Computed values

TaTi2HfSi4 in Pmmm, No. 47; PET-OMAD-S (machine-learned potential); bulk modulus B0 141 GPa